Computed values

Q: What does r2SCAN+rVV10 shifted to the HSE06 gap give for C₁₅H₁₄ClN in Cc, No. 9?
A: The n(0) is 1.84, the ε∞ is 3.38, the RI at 589 nm is 1.93, the optical birefringence (λ → ∞) is 0.499, the birefringence value (Δn) at λ = 589 nm is 0.637 and the Abbe number is 11.

Q: What does r2SCAN+rVV10 shifted to the HSE06 gap give for SiHTe in C2/m, No. 12?
A: The n(0) is 2.32, the ε∞ is 5.40, the RI at 589 nm is 2.50, the optical birefringence (λ → ∞) is 0.624, the birefringence value (Δn) at λ = 589 nm is 0.761 and the photon energy hν at the 1 per micron onset of direct absorption is 2.80 eV.

Task: estimate the r2SCAN+rVV10 shifted to the HSE06 gap result for C₁₅H₁₉BBr₂Fe in P1̄, No. 2.
Answer: n(0) 1.79, ε∞ 3.19, RI at 589 nm 1.83, optical birefringence (λ → ∞) 0.074, birefringence value (Δn) at λ = 589 nm 0.112 and Abbe number 24

Task: estimate the r2SCAN+rVV10 shifted to the HSE06 gap result for C₁₆H₁₄N₂O₃S in P1̄, No. 2.
Answer: n(0) 1.84, ε∞ 3.39, RI at 589 nm 1.91, optical birefringence (λ → ∞) 0.480, birefringence value (Δn) at λ = 589 nm 0.574 and Abbe number 15

Q: What does r2SCAN+rVV10 shifted to the HSE06 gap give for Tl₅PuSe₄ in C2/m, No. 12?
A: The n(0) is 3.18, the ε∞ is 10.1, the RI at 589 nm is 3.81, the optical birefringence (λ → ∞) is 0.181, the birefringence value (Δn) at λ = 589 nm is 0.389 and the photon energy hν at the 1 per micron onset of direct absorption is 1.08 eV.

Task: estimate the r2SCAN shifted to the HSE06 gap with spin–orbit coupling result for BaPbBr₂F₂ in P4mm, No. 99.
Answer: n(0) 2.01, ε∞ 4.04, RI at 589 nm 2.08, optical birefringence (λ → ∞) 0.073, birefringence value (Δn) at λ = 589 nm 0.088 and Abbe number 19

Q: What does r2SCAN+U shifted to the HSE06 gap give for NaNiIrF₆ in P3̄1c, No. 163?
A: The n(0) is 1.56, the ε∞ is 2.44, the RI at 589 nm is 1.58, the optical birefringence (λ → ∞) is 0.051, the birefringence value (Δn) at λ = 589 nm is 0.055 and the Abbe number is 61.

Q: What does r2SCAN shifted to the HSE06 gap with spin–orbit coupling give for BiAsSe3 in P21/m?
A: The n(0) is 4.63, the ε∞ is 21.5, the RI at 589 nm is 5.04, the optical birefringence (λ → ∞) is 1.346, the birefringence value (Δn) at λ = 589 nm is 1.316 and the photon energy hν at the 1 per micron onset of direct absorption is 0.80 eV.

Q: What does r2SCAN shifted to the HSE06 gap give for NaOs(PO₄)₂ in C2/m, No. 12?
A: The n(0) is 1.97, the ε∞ is 3.88, the RI at 589 nm is 2.15, the optical birefringence (λ → ∞) is 0.164, the birefringence value (Δn) at λ = 589 nm is 0.373 and the photon energy hν at the 1 per micron onset of direct absorption is 2.35 eV.

Task: estimate the r2SCAN+rVV10 shifted to the HSE06 gap result for Cu(AsF₆)₂ in P1̄, No. 2.
Answer: n(0) 1.46, ε∞ 2.12, RI at 589 nm 1.46, optical birefringence (λ → ∞) 0.026, birefringence value (Δn) at λ = 589 nm 0.028 and Abbe number 92

Task: estimate the r2SCAN shifted to the HSE06 gap result for Sr₂CaIrO₆ in I4/m, No. 87.
Answer: n(0) 2.33, ε∞ 5.43, RI at 589 nm 2.81, optical birefringence (λ → ∞) 0.037, birefringence value (Δn) at λ = 589 nm 0.219 and photon energy hν at the 1 per micron onset of direct absorption 2.08 eV

Task: estimate the r2SCAN+rVV10 shifted to the HSE06 gap result for LiLuP₂S₆ in C2/c, No. 15.
Answer: n(0) 2.26, ε∞ 5.12, RI at 589 nm 2.35, optical birefringence (λ → ∞) 0.144, birefringence value (Δn) at λ = 589 nm 0.159 and Abbe number 19

Task: estimate the r2SCAN+rVV10 shifted to the HSE06 gap result for LiYPaSe₄ in Imma, No. 74.
Answer: n(0) 2.31, ε∞ 5.31, RI at 589 nm 2.48, optical birefringence (λ → ∞) 0.058, birefringence value (Δn) at λ = 589 nm 0.032 and photon energy hν at the 1 per micron onset of direct absorption 2.14 eV

Q: What does r2SCAN shifted to the HSE06 gap give for Li₂Mg₃Cl₈ in C2/m, No. 12?
A: The n(0) is 1.69, the ε∞ is 2.85, the RI at 589 nm is 1.71, the optical birefringence (λ → ∞) is 0.008, the birefringence value (Δn) at λ = 589 nm is 0.009 and the Abbe number is 51.

Task: estimate the r2SCAN+rVV10 shifted to the HSE06 gap result for KLiAgBr₃ in P2₁/m, No. 11.
Answer: n(0) 1.81, ε∞ 3.28, RI at 589 nm 1.85, optical birefringence (λ → ∞) 0.029, birefringence value (Δn) at λ = 589 nm 0.032 and Abbe number 30

Task: estimate the r2SCAN shifted to the HSE06 gap result for Sr₂Cu₂TeSF₂ in P4mm, No. 99.
Answer: n(0) 2.36, ε∞ 5.58, RI at 589 nm 2.53, optical birefringence (λ → ∞) 0.118, birefringence value (Δn) at λ = 589 nm 0.191 and photon energy hν at the 1 per micron onset of direct absorption 2.38 eV

Q: What does r2SCAN shifted to the HSE06 gap give for Na₆W₆O₁₉(SeO₃)₂ in C2, No. 5?
A: The n(0) is 2.03, the ε∞ is 4.12, the RI at 589 nm is 2.09, the optical birefringence (λ → ∞) is 0.053, the birefringence value (Δn) at λ = 589 nm is 0.072 and the Abbe number is 22.

Q: What does r2SCAN shifted to the HSE06 gap with spin–orbit coupling give for K₂UO₄ in Pbam, No. 55?
A: The n(0) is 1.81, the ε∞ is 3.29, the RI at 589 nm is 1.85, the optical birefringence (λ → ∞) is 0.173, the birefringence value (Δn) at λ = 589 nm is 0.200 and the Abbe number is 30.

Task: estimate the r2SCAN+U+rVV10 shifted to the HSE06 gap result for K₂AgVCl₆ in I4/m, No. 87.
Answer: n(0) 1.86, ε∞ 3.47, RI at 589 nm 1.94, optical birefringence (λ → ∞) 0.098, birefringence value (Δn) at λ = 589 nm 0.150 and Abbe number 11

Task: estimate the r2SCAN+U+rVV10 shifted to the HSE06 gap result for Tl₂CrUCl₈ in P1̄, No. 2.
Answer: n(0) 1.88, ε∞ 3.52, RI at 589 nm 1.95, optical birefringence (λ → ∞) 0.114, birefringence value (Δn) at λ = 589 nm 0.206 and photon energy hν at the 1 per micron onset of direct absorption 2.52 eV

Task: estimate the r2SCAN shifted to the HSE06 gap result for CuZn₂F₆ in P2₁/c, No. 14.
Answer: n(0) 1.47, ε∞ 2.17, RI at 589 nm 1.48, optical birefringence (λ → ∞) 0.047, birefringence value (Δn) at λ = 589 nm 0.050 and Abbe number 86

Q: What does r2SCAN+rVV10 shifted to the HSE06 gap give for Ba3BiN2 in Cmcm?
A: The n(0) is 3.02, the ε∞ is 9.14, the RI at 589 nm is 3.76, the optical birefringence (λ → ∞) is 0.224, the birefringence value (Δn) at λ = 589 nm is 0.624 and the photon energy hν at the 1 per micron onset of direct absorption is 1.37 eV.

Q: What does r2SCAN shifted to the HSE06 gap give for Y₇Ta₃O₁₈ in P1̄, No. 2?
A: The n(0) is 2.03, the ε∞ is 4.12, the RI at 589 nm is 2.07, the optical birefringence (λ → ∞) is 0.038, the birefringence value (Δn) at λ = 589 nm is 0.043 and the Abbe number is 38.

Task: estimate the r2SCAN+rVV10 shifted to the HSE06 gap result for Nb3Br7Cl in P3m1.
Answer: n(0) 2.68, ε∞ 7.19, RI at 589 nm 2.30, optical birefringence (λ → ∞) 0.525, birefringence value (Δn) at λ = 589 nm 0.027 and photon energy hν at the 1 per micron onset of direct absorption 1.26 eV